ScCu2AlGa2 [Cccm, No. 66]; optB86b-vdW (remark: doubtful: it includes the strain energy of another functional's geometry); excess enthalpy over a mechanical mixture of P6/mmm ScCu2Al3 and P6/mmm ScCu2Ga3 -12.45 meV per atom
Sc2Cu4AlGa5 [Cmmm, No. 65]; r²SCAN (remark: doubtful: the cell and its end members may not have kept one structure); excess enthalpy over a mechanical mixture of P6/mmm ScCu2Al3 and P6/mmm ScCu2Ga3 -8.419 meV per atom